DFT results

We ran a mean-field microkinetic model on RPBE//rev-vdW-DF2 (worse than guessing on published processes) on the Pt(PF₃)₄–purge–Si₂Cl₆–purge–H₂–purge sequence for thermal ALD of PtSi on the Si-terminated PtSi(011) substrate (lattice constants b < a < c) (doses: 10 Pa for 2 s then 100 Pa for 10 s then 100 Pa for 10 s, with 5 s purges) (remark: this model missed its lab check; growth from the precursor alone may be false; saturation is unsure, as dense layers rebuild the surface; no growth of PtSi; that may be false, as this functional puts deposition too far uphill) and found that its net Pt GPC at 100 °C is 0.00 atoms/nm², its net Si GPC at 100 °C is 0.00 atoms/nm², its net Pt GPC at 200 °C is 0.00 atoms/nm², its net Si GPC at 200 °C is 0.00 atoms/nm², its net Pt GPC at 300 °C is 0.00 atoms/nm² and its net Si GPC at 300 °C is 0.00 atoms/nm².